First-principles data

SSnTe (P6_3mc), [1-100] axis strained uniaxially by -1% / HSE06+D3(BJ) / D(E) averaged from about 0.2 eV below to about 0.2 eV above E_F: 0.105 states/eV per atom / ΔE vs. the undeformed cell: 0.545 meV atom⁻¹ / uniaxial stress (tension positive): -0.681 GPa